Calculated properties

According to LDA, a (10-10) slab of AuBi intermetallic (thickness ≈ 12 Å, Pb substituted for the outermost Bi) has a workfunction of 3.95 eV. At the HSE06 level, neutral C at an interstitial site in lanthanum zirconium nitride (LaZrN2) (R-3m, No. 166) (28-atom supercell, referenced to the pure elements) (remark: doubtful: it includes the strain energy of another functional's geometry) shows a defect formation enthalpy ΔHf of 3.27 eV. According to HSE06, the (110) face of RuNi4Al5 intermetallic (P4/mmm, No. 123) (6.2 Å thick) has a density of states within about 0.2 eV of the Fermi energy of 0.381 states/eV per atom. According to PBEsol, a (0001) film of Ta5Mo2 (about 13 Å thick ({111} on the underlying cubic axes), with Nb for the outermost Ta) has a density of states within about 0.2 eV of the Fermi energy of 1.101 states/eV per atom. According to r2SCAN, the (100) face of Zr6PtPd intermetallic (I4/mmm, No. 139) (7.0 Å thick) has a surface energy per unit area of 1.73 J m-2. According to PBEsol, the (110) surface of vacancy-ordered double perovskite Rb2PdBr6 (Fm-3m) (14.6 Å film) has a surface energy per unit area of 0.11 J m-2. According to HSE06, a (100) slab of Ag8Cu intermetallic (≈9-Å-thick layer, film plane {731} in the underlying cubic frame, outermost Ag exchanged for Au) (remark: doubtful) has a density of states within about 0.2 eV of the Fermi energy of 0.221 states/eV per atom. At the r²SCAN+rVV10 level, the (001) surface of NiBiSe (P213) (6.1 Å film) shows an E_vac − E_VBM of 4.68 eV.